{"formula": "MFM capacitor at V = 0 (film: Pca21 Hf0.5Zr0.5O2 (001), both electrodes: W (110))", "case": "monodomain layer 8 cation planes thick, ordered cation sublattice, abrupt junctions, bcc W strained to be commensurate with the layer, P measured from cubic fluorite, O-rich upper interface (1/2 extra per outermost cation), polarized toward it", "xc": "HSE06 band edges on the r²SCAN+rVV10 line-up", "remark": "this method missed its lab check", "electron Schottky barrier height with polarization pointing away from the interface [eV]": 1.96, "electron Schottky barrier height with polarization pointing toward the interface [eV]": 1.83, "hole Schottky barrier height with polarization pointing away from the interface [eV]": 3.82, "hole Schottky barrier height with polarization pointing toward the interface [eV]": 3.94}
{"formula": "(001)-oriented ferroelectric BaTiO3 film (P4mm) sandwiched between short-circuited ruthenium-terminated RuAl(001) electrodes", "case": "ferroelectric thickness 17 cation layers, TiO2 terminal planes, CsCl-structure RuAl contacts strained to match the film, ideally abrupt interfaces, one domain", "xc": "PBEsol on r²SCAN+rVV10 geometries", "remark": "the same calculation in HSE06 missed its lab check; the electrode is strained by up to 5.9%; carriers spilled into the film in r2SCAN+rVV10, so barriers and fields reflect a pinned band edge, not the interface", "electron Schottky barrier height with polarization pointing away from the interface [eV]": 0.45, "electron Schottky barrier height with polarization pointing toward the interface [eV]": -0.17, "hole Schottky barrier height with polarization pointing away from the interface [eV]": 1.36, "hole Schottky barrier height with polarization pointing toward the interface [eV]": 1.98}
{"formula": "ferroelectric o-phase (Pca21) Hf0.5Zr0.5O2 (001) layer between two grounded Ti-terminated TiN (111) contacts", "case": "8 cation planes thick, ordered alloy, at +2% biaxial strain, rock-salt TiN strained to fit the film, abrupt single-domain model, polarization counted from cubic fluorite", "xc": "LDA on r²SCAN+rVV10 geometries", "remark": "the same calculation in HSE06 missed its lab check; a band edge is near the Fermi level in r2SCAN+rVV10, so carriers may spill into the film", "electron Schottky barrier height with polarization pointing away from the interface [eV]": 0.61, "electron Schottky barrier height with polarization pointing toward the interface [eV]": 0.27, "hole Schottky barrier height with polarization pointing away from the interface [eV]": 3.38, "hole Schottky barrier height with polarization pointing toward the interface [eV]": 3.72}
{"formula": "(0001)-oriented wurtzite Al0.67Sc0.33N between shorted (111)-oriented platinum electrodes", "case": "8 cation layers thick, ordered alloy with minority cations in zigzag chains, fcc Pt strained to match the film, abrupt interfaces, single domain", "xc": "self-consistent HSE06 on r²SCAN+rVV10 geometries", "remark": "the same calculation in HSE06 missed its lab check; a hybrid is unreliable in the metal", "electron Schottky barrier height with polarization pointing away from the interface [eV]": 2.46, "electron Schottky barrier height with polarization pointing toward the interface [eV]": 2.73, "hole Schottky barrier height with polarization pointing away from the interface [eV]": 1.79, "hole Schottky barrier height with polarization pointing toward the interface [eV]": 1.53}